DFT results

WC gives ditantalum silicide (Ta2Si) [I4/mcm, No. 140] a density of states N(E) averaged over approximately EF ± 0.2 eV of 0.560 states/eV per atom. DFT-r2SCAN predicts that CuAgIn4 [P4/mmm, No. 123] (with the lattice vectors of AuAgIn4) has a density of states N(E) averaged over approximately EF ± 0.2 eV of 0.367 states/eV per atom. SCAN predicts that YScCu2Ge2 [P3m1, No. 156] has a density of states N(E) averaged over approximately EF ± 0.2 eV of 0.185 states/eV per atom. DFT-PBEsol predicts that hexagonal yttrium disilicide (uniaxial [1-100] strain of +2.4%) has a density of states N(E) averaged over approximately EF ± 0.2 eV of 0.535 states/eV per atom, a ⟨vF⟩ of 6.992 10⁵ m/s and an axial stress under uniaxial loading (tensile positive) of -1.588 GPa. DFT-r2SCAN gives Cs2AuCdI [P4/nmm] (at 4 GPa) (remark: doubtful) a density of states N(E) averaged over approximately EF ± 0.2 eV of 0.192 states/eV per atom. r2SCAN+D3(BJ)+SOC gives CdTlF6 [P-1, No. 2] a density of states N(E) averaged over approximately EF ± 0.2 eV of 0.550 states/eV per atom. WC predicts that InPb [P4/mmm, No. 123] has a density of states N(E) averaged over approximately EF ± 0.2 eV of 0.507 states/eV per atom and a ⟨vF⟩ of 12.17 10⁵ m/s. DFT-PBEsol predicts that Nb2Ta [C2/m, No. 12] (+1.5% [100] uniaxial strain, lateral dimensions fixed) (remark: doubtful: it relaxed to a cell whose proportions differ from the given one's by over 8%) has a density of states N(E) averaged over approximately EF ± 0.2 eV of 1.446 states/eV per atom, a ⟨vF⟩ of 4.629 10⁵ m/s, an energy relative to the unstrained structure of 3.241 meV atom⁻¹ and an axial stress under uniaxial loading (tensile positive) of 3.730 GPa. OFR2 gives Ta2ZrWC3 [R3m, No. 160] a density of states N(E) averaged over approximately EF ± 0.2 eV of 0.414 states/eV per atom. DFT-PBEsol gives Au2In2Sb [P-3m1, No. 164] (remark: doubtful) a density of states N(E) averaged over approximately EF ± 0.2 eV of 0.388 states/eV per atom. HISS gives Zr2HfC3 [Immm, No. 71] a density of states N(E) averaged over approximately EF ± 0.2 eV of 0.087 states/eV per atom. optB86b-vdW gives Ba2Cu3S5 [Cmmm, No. 65] ((001) biaxial strain, ε∥ = +3%, ε⊥ = 0) a density of states N(E) averaged over approximately EF ± 0.2 eV of 0.380 states/eV per atom.